Computed values

Q: What does r2SCAN+U give for V4O7 [P-1]?
A: The largest atomic moment is 1.43 μB, the magnetisation is 0.63 T and the lead of parallel spins over the best other order is 7 meV per magnetic atom.

Task: estimate the r²SCAN result for the (010) facet of Bi3AlTa12O36 [Cm, no. 8].
Answer: surface energy 0.90 J/m²

Task: estimate the r2SCAN+rVV10 result for RuVTe3 [P21/m, no. 11].
Answer: barrier to sliding 4.86 meV/Å² and barrier to sliding, at the harder gap if there are two 4.86 meV/Å²

Task: estimate the spin-polarised G0W0 from HSE06 (with r2SCAN+U's spin-orbit coupling added) result for manganese tungstate [P2/c, no. 13] (start: HSE06).
Answer: band gap by G0W0 from HSE06 with spin-orbit coupling 3.94 eV, splitting of the conduction edge between the spins by G0W0 from HSE06 with spin-orbit coupling 0.00 eV and margin from the conduction edge up to the lowest empty d level by G0W0 from HSE06 with spin-orbit coupling 0.00 eV

Q: What does r²SCAN give for LiCo2Ga [Fm-3m] (no spin)?
A: The formation energy is 0.12 eV per atom.

Q: What does r²SCAN give for the (111) surface of Zr2MoSi2 [P4/mbm]?
A: The work function is 4.16 eV.

Task: estimate the HSE result for Ca7Sn3O2 [Cmmm, no. 65].
Answer: calculated band gap 0.00 eV

Task: estimate the HSE06+D3 result for Bi4GeSe7 [P-3m1, no. 164].
Answer: formation energy -0.38 eV per atom